Simulation summary

α-cristobalite SiO2(101) surface with 4.9 single silanol groups per nm², band of the Si-O stretch of OH bonded to Si and Y (one mode per cell) at the reacting site before the step Y-O-H* + HfCl4 → Y-O-HfCl3* + HCl (earlier: YCp3 binds at O-H and loses Cp as CpH, then H2O replaces the grafted group's Cp with OH, releasing CpH (twice)), 1.6 nm² cell | rev-vdW-DF2 (remark: such values missed their lab check in r2SCAN+rVV10; one OH had gained or lost an atom beforehand, which the equation doesn't show) | harmonic frequency 846 cm^-1
O/Ru(0001) at θ = 1/4 ML, hcp hollow sites, (2×2), band of the C-H stretch of CH3 bonded to N (the 3rd highest in wavenumber of 4 such; one mode per cell) at the reacting site after the step Hf(NMe2)4 → Hf(NMe2)3* + NMe2*, 1.0 nm² cell | GGA-PBEsol (remark: such values missed their lab check in r2SCAN+rVV10; the product may have lower forms) | harmonic frequency 2740 cm^-1
amorphous InGaZnO4 with 6.9 OH per nm², band of the C-C stretch of CH3 bonded to C (the lower in wavenumber of 2 such; 2 modes per cell) at the reacting site before the step O-SiH2(NEt2)* + H2O → O-SiH2(OH)* + HNEt2 (earlier: SiH2(NEt2)2 binds at O-H and loses NEt2 as HNEt2), 1.2 nm² cell | rev-vdW-DF2 (remark: such values missed their lab check in r2SCAN+rVV10; one small patch, and a learned potential made the glass) | intensity-weighted mean harmonic frequency 904 cm^-1
hydroxylated m-HfO2(001) surface at a bridging OH coverage of 7.6 nm⁻², band of the bend of OH bonded to two Hf and Mo (the higher in wavenumber of 2 such; one mode per cell) at the reacting site before the step O-H* + O-MoO2Cl* → (O)2MoO2* + HCl (earlier: MoO2Cl2 binds at O-H and loses Cl as HCl), 1.1 nm² cell | GGA-PBEsol (remark: such values missed their lab check in r2SCAN+rVV10) | harmonic frequency 764 cm^-1